Simulation summary

monoclinic MgCd$_2$Zn$_4$S$_7$ (No. 8), neutral S-site vacancy (VS) (site 6 of 7), 28-atom cell, from the pure elements by r2SCAN+D3(BJ) => defect formation energy 3.3 eV
tetragonal Sr$_2$IrCu$_3$Ga$_4$ (No. 115), neutral Ga self-interstitial ($\mathrm{Ga_{i}}$), 30-atom cell, from the pure elements by LDA (remark: doubtful: it includes the strain energy of another functional's geometry) => defect formation energy 0.6 eV